Calculated properties

## B hopping along Si³⁺-O-Si⁴⁺ at a Si(110)/SiO2 interface, model E (across 2: Si-O-Si 121°) with charge +1
PET-MAD (a learned potential) results
formation energy relative to the atom in crystalline Si and a host with the same charge: 3.15 eV
energy change in the hop: -0.0912 eV

## H hopping along O-Si⁴⁺-O at a thick Si(001)/SiO2 interface, model D (around 16: Si-O-Si 131° and 139°) with charge +1
PET-MAD (a learned potential) results
formation energy relative to the atom in crystalline Si and a host with the same charge: -0.367 eV
migration barrier: 1.01 eV